DFT results

| formula | symmetry | system | theory | remark | result |
|---|---|---|---|---|---|
| In₃AsSe₃ | Cm | p-type carriers | HSE06+SOC | - | Seebeck coefficient at 900 K (doping 1e+18 per cm³) 513 μV/K; Seebeck coefficient at 900 K (doping 1e+19 per cm³) 475 μV/K; Seebeck coefficient at 900 K (doping 1e+20 per cm³) 278 μV/K; Seebeck coefficient at 900 K (doping 1e+21 per cm³) 81 μV/K |
| BiCaO₃ | R3 | p-type carriers | HSE06+SOC | - | Seebeck coefficient at 900 K (doping 1e+18 per cm³) 777 μV/K; Seebeck coefficient at 900 K (doping 1e+19 per cm³) 579 μV/K; Seebeck coefficient at 900 K (doping 1e+20 per cm³) 381 μV/K; Seebeck coefficient at 900 K (doping 1e+21 per cm³) 179 μV/K |
| GeSe₂ (germanium(IV) selenide) | Ibam | conduction electrons | r2SCAN+SOC | - | Seebeck coefficient at 900 K (doping 1e+18 per cm³) -542 μV/K; Seebeck coefficient at 900 K (doping 1e+19 per cm³) -352 μV/K; Seebeck coefficient at 900 K (doping 1e+20 per cm³) -170 μV/K |
| ordered Mg₀.₈Cd₀.₂Te | P3m1 | p-type carriers | r2SCAN+SOC | - | Seebeck coefficient at 900 K (doping 1e+18 per cm³) 545 μV/K; Seebeck coefficient at 900 K (doping 1e+19 per cm³) 351 μV/K; Seebeck coefficient at 900 K (doping 1e+20 per cm³) 182 μV/K; Seebeck coefficient at 900 K (doping 1e+21 per cm³) 84 μV/K |
| In₂Te₂S | I4₁md | p-type carriers | r2SCAN+SOC | - | Seebeck coefficient at 900 K (doping 1e+18 per cm³) 700 μV/K; Seebeck coefficient at 900 K (doping 1e+19 per cm³) 502 μV/K; Seebeck coefficient at 900 K (doping 1e+20 per cm³) 308 μV/K; Seebeck coefficient at 900 K (doping 1e+21 per cm³) 122 μV/K |
| BaAl₂P₄O₁₄ | P1̄ | p-type carriers | r2SCAN+SOC | - | Seebeck coefficient at 900 K (doping 1e+18 per cm³) 812 μV/K; Seebeck coefficient at 900 K (doping 1e+19 per cm³) 614 μV/K; Seebeck coefficient at 900 K (doping 1e+20 per cm³) 415 μV/K; Seebeck coefficient at 900 K (doping 1e+21 per cm³) 216 μV/K |
| CaAs₃ | P1̄ | conduction electrons | r2SCAN+SOC | The undoped crystal's own electrons and holes change the coefficient by 10 μV/K or more up to 10¹⁹ per cm³ at 300 K, up to 10²⁰ at 600 K and up to 10²⁰ at 900 K, and the second set's often at heavier doping and lower temperature too. Those values, of which some even have their sign reversed, hang on the overlap, and on giving electrons and holes the same relaxation time. r2SCAN can close a real gap | Seebeck coefficient at 900 K (doping 1e+18 per cm³) -21 μV/K; Seebeck coefficient at 900 K (doping 1e+19 per cm³) -31 μV/K; Seebeck coefficient at 900 K (doping 1e+20 per cm³) -104 μV/K |
| Pd₃Ca₂Ge | R3̄m | p-type carriers | r2SCAN+SOC | The undoped crystal's own electrons and holes change the coefficient by 10 μV/K or more up to 10²¹ per cm³ at 300 K, up to 10²¹ at 600 K and up to 10²¹ at 900 K, and the second set's often at heavier doping and lower temperature too. Those values, of which some even have their sign reversed, hang on the overlap, and on giving electrons and holes the same relaxation time | Seebeck coefficient at 900 K (doping 1e+18 per cm³) -17 μV/K; Seebeck coefficient at 900 K (doping 1e+19 per cm³) -17 μV/K; Seebeck coefficient at 900 K (doping 1e+20 per cm³) -17 μV/K; Seebeck coefficient at 900 K (doping 1e+21 per cm³) -14 μV/K |
| AgKSe | P4/nmm | conduction electrons | HSE06+SOC | - | Seebeck coefficient at 900 K (doping 1e+18 per cm³) -436 μV/K; Seebeck coefficient at 900 K (doping 1e+19 per cm³) -245 μV/K; Seebeck coefficient at 900 K (doping 1e+20 per cm³) -92 μV/K |
| Sr₇H₁₂Br₂ | P6̄ | p-type carriers | HSE06+SOC | - | Seebeck coefficient at 900 K (doping 1e+18 per cm³) 790 μV/K; Seebeck coefficient at 900 K (doping 1e+19 per cm³) 592 μV/K; Seebeck coefficient at 900 K (doping 1e+20 per cm³) 394 μV/K; Seebeck coefficient at 900 K (doping 1e+21 per cm³) 198 μV/K |
| SnTiZr₂O₈ | P2 | p-type carriers | r2SCAN+SOC | - | Seebeck coefficient at 900 K (doping 1e+18 per cm³) 868 μV/K; Seebeck coefficient at 900 K (doping 1e+19 per cm³) 670 μV/K; Seebeck coefficient at 900 K (doping 1e+20 per cm³) 472 μV/K; Seebeck coefficient at 900 K (doping 1e+21 per cm³) 276 μV/K |
| ReGaSi | P4/nmm | electrons | r2SCAN+SOC | The undoped crystal's own electrons and holes change the coefficient by 10 μV/K or more up to 10¹⁸ per cm³ at 300 K, up to 10¹⁹ at 600 K and up to 10²⁰ at 900 K, and the second set's often at heavier doping and lower temperature too. Those values hang on the gap, and on giving electrons and holes the same relaxation time. HSE06 gives these bands a gap of 0.63 eV | Seebeck coefficient at 900 K (doping 1e+18 per cm³) -1 μV/K; Seebeck coefficient at 900 K (doping 1e+19 per cm³) -51 μV/K; Seebeck coefficient at 900 K (doping 1e+20 per cm³) -255 μV/K; Seebeck coefficient at 900 K (doping 1e+21 per cm³) -137 μV/K |
| AuBa₂As | Fm3̄m | conduction electrons | HSE06+SOC | - | Seebeck coefficient at 900 K (doping 1e+18 per cm³) -413 μV/K; Seebeck coefficient at 900 K (doping 1e+19 per cm³) -407 μV/K; Seebeck coefficient at 900 K (doping 1e+20 per cm³) -221 μV/K; Seebeck coefficient at 900 K (doping 1e+21 per cm³) -76 μV/K |
| Ba2CaP2 | P21/c | holes | r2SCAN+SOC | - | Seebeck coefficient at 900 K (doping 1e+18 per cm³) 775 μV/K; Seebeck coefficient at 900 K (doping 1e+19 per cm³) 577 μV/K; Seebeck coefficient at 900 K (doping 1e+20 per cm³) 379 μV/K; Seebeck coefficient at 900 K (doping 1e+21 per cm³) 181 μV/K |
| half-Heusler LiInGe | F-43m | holes | r2SCAN+SOC | The undoped crystal's own electrons and holes change the coefficient by 10 μV/K or more up to 10¹⁸ per cm³ at 300 K, up to 10¹⁹ at 600 K and up to 10²⁰ at 900 K, and the second set's often at heavier doping and lower temperature too. Those values, of which some even have their sign reversed, hang on the gap, and on giving electrons and holes the same relaxation time. r2SCAN can close a real gap | Seebeck coefficient at 900 K (doping 1e+18 per cm³) -52 μV/K; Seebeck coefficient at 900 K (doping 1e+19 per cm³) 18 μV/K; Seebeck coefficient at 900 K (doping 1e+20 per cm³) 174 μV/K |
| Cu2O | Imma | electrons | HSE06+SOC | - | Seebeck coefficient at 900 K (doping 1e+18 per cm³) -378 μV/K; Seebeck coefficient at 900 K (doping 1e+19 per cm³) -222 μV/K; Seebeck coefficient at 900 K (doping 1e+20 per cm³) -85 μV/K |
| LN-type zinc metatitanate | - | p-type carriers | r2SCAN+SOC | - | Seebeck coefficient at 900 K (doping 1e+18 per cm³) 863 μV/K; Seebeck coefficient at 900 K (doping 1e+19 per cm³) 665 μV/K; Seebeck coefficient at 900 K (doping 1e+20 per cm³) 467 μV/K; Seebeck coefficient at 900 K (doping 1e+21 per cm³) 274 μV/K |
| GaY₃S₆ | Cmc2₁ | conduction electrons | r2SCAN+SOC | - | Seebeck coefficient at 900 K (doping 1e+18 per cm³) -723 μV/K; Seebeck coefficient at 900 K (doping 1e+19 per cm³) -525 μV/K; Seebeck coefficient at 900 K (doping 1e+20 per cm³) -328 μV/K; Seebeck coefficient at 900 K (doping 1e+21 per cm³) -135 μV/K |
| CuVO4 | Imma | electrons | HSE06+SOC | - | Seebeck coefficient at 900 K (doping 1e+18 per cm³) -823 μV/K; Seebeck coefficient at 900 K (doping 1e+19 per cm³) -625 μV/K; Seebeck coefficient at 900 K (doping 1e+20 per cm³) -426 μV/K; Seebeck coefficient at 900 K (doping 1e+21 per cm³) -226 μV/K |
| pyrite-type zinc dioxide | - | conduction electrons | r2SCAN+SOC | - | Seebeck coefficient at 900 K (doping 1e+18 per cm³) -845 μV/K; Seebeck coefficient at 900 K (doping 1e+19 per cm³) -646 μV/K; Seebeck coefficient at 900 K (doping 1e+20 per cm³) -448 μV/K; Seebeck coefficient at 900 K (doping 1e+21 per cm³) -248 μV/K |
| ReBa₂LiN₄ | P2₁/m | p-type carriers | HSE06+SOC | - | Seebeck coefficient at 900 K (doping 1e+18 per cm³) 802 μV/K; Seebeck coefficient at 900 K (doping 1e+19 per cm³) 603 μV/K; Seebeck coefficient at 900 K (doping 1e+20 per cm³) 405 μV/K; Seebeck coefficient at 900 K (doping 1e+21 per cm³) 206 μV/K |
| TeOF₂ | P2₁ | conduction electrons | HSE06+SOC | - | Seebeck coefficient at 900 K (doping 1e+18 per cm³) -726 μV/K; Seebeck coefficient at 900 K (doping 1e+19 per cm³) -528 μV/K; Seebeck coefficient at 900 K (doping 1e+20 per cm³) -332 μV/K; Seebeck coefficient at 900 K (doping 1e+21 per cm³) -148 μV/K |
| La₆Ge₃S₁₄ | P3 | p-type carriers | HSE06+SOC | - | Seebeck coefficient at 900 K (doping 1e+18 per cm³) 669 μV/K; Seebeck coefficient at 900 K (doping 1e+19 per cm³) 470 μV/K; Seebeck coefficient at 900 K (doping 1e+20 per cm³) 270 μV/K; Seebeck coefficient at 900 K (doping 1e+21 per cm³) 51 μV/K |
| ordered Ga₀.₂₅Al₀.₇₅As | P4̄3m | conduction electrons | HSE06+SOC | - | Seebeck coefficient at 900 K (doping 1e+18 per cm³) -560 μV/K; Seebeck coefficient at 900 K (doping 1e+19 per cm³) -371 μV/K; Seebeck coefficient at 900 K (doping 1e+20 per cm³) -218 μV/K; Seebeck coefficient at 900 K (doping 1e+21 per cm³) -96 μV/K |
| BaSrTi₂O₆ (BST 50/50) | I4mm | conduction electrons | HSE06+SOC | - | Seebeck coefficient at 900 K (doping 1e+18 per cm³) -673 μV/K; Seebeck coefficient at 900 K (doping 1e+19 per cm³) -475 μV/K; Seebeck coefficient at 900 K (doping 1e+20 per cm³) -283 μV/K; Seebeck coefficient at 900 K (doping 1e+21 per cm³) -131 μV/K |
| Al₅AgSe₈ | P4̄2m | p-type carriers | r2SCAN+SOC | - | Seebeck coefficient at 900 K (doping 1e+18 per cm³) 728 μV/K; Seebeck coefficient at 900 K (doping 1e+19 per cm³) 530 μV/K; Seebeck coefficient at 900 K (doping 1e+20 per cm³) 332 μV/K; Seebeck coefficient at 900 K (doping 1e+21 per cm³) 138 μV/K |
| Ge₂AsS₂ | C2/m | conduction electrons | HSE06+SOC | - | Seebeck coefficient at 900 K (doping 1e+18 per cm³) 14 μV/K; Seebeck coefficient at 900 K (doping 1e+19 per cm³) 14 μV/K; Seebeck coefficient at 900 K (doping 1e+20 per cm³) 15 μV/K; Seebeck coefficient at 900 K (doping 1e+21 per cm³) 22 μV/K |
| AlAuS₂ | P6₃/mmc | p-type carriers | HSE06+SOC | - | Seebeck coefficient at 900 K (doping 1e+18 per cm³) 796 μV/K; Seebeck coefficient at 900 K (doping 1e+19 per cm³) 598 μV/K; Seebeck coefficient at 900 K (doping 1e+20 per cm³) 401 μV/K; Seebeck coefficient at 900 K (doping 1e+21 per cm³) 218 μV/K |
| Li₃AsO₄ (lithium orthoarsenate) | Pmn2₁ | conduction electrons | r2SCAN+SOC | - | Seebeck coefficient at 900 K (doping 1e+18 per cm³) -570 μV/K; Seebeck coefficient at 900 K (doping 1e+19 per cm³) -373 μV/K; Seebeck coefficient at 900 K (doping 1e+20 per cm³) -186 μV/K |
| RhTeCl | C2/m | holes | HSE06+SOC | - | Seebeck coefficient at 900 K (doping 1e+18 per cm³) 776 μV/K; Seebeck coefficient at 900 K (doping 1e+19 per cm³) 580 μV/K; Seebeck coefficient at 900 K (doping 1e+20 per cm³) 383 μV/K; Seebeck coefficient at 900 K (doping 1e+21 per cm³) 194 μV/K |
| LaLuO₃ (lanthanum lutetium oxide) | R3̄ | p-type carriers | r2SCAN+SOC | - | Seebeck coefficient at 900 K (doping 1e+18 per cm³) 817 μV/K; Seebeck coefficient at 900 K (doping 1e+19 per cm³) 619 μV/K; Seebeck coefficient at 900 K (doping 1e+20 per cm³) 420 μV/K; Seebeck coefficient at 900 K (doping 1e+21 per cm³) 221 μV/K |
| Tl₆TeO₁₂ | R3̄ | conduction electrons | r2SCAN+SOC | The undoped crystal's own electrons and holes change the coefficient by 10 μV/K or more up to 10¹⁸ per cm³ at 300 K, up to 10¹⁹ at 600 K and up to 10¹⁹ at 900 K, and the second set's often at heavier doping and lower temperature too. Those values hang on the gap, and on giving electrons and holes the same relaxation time. r2SCAN usually makes a gap too narrow. HSE06 gives these bands a gap of 0.81 eV | Seebeck coefficient at 900 K (doping 1e+18 per cm³) -93 μV/K; Seebeck coefficient at 900 K (doping 1e+19 per cm³) -92 μV/K; Seebeck coefficient at 900 K (doping 1e+20 per cm³) -68 μV/K |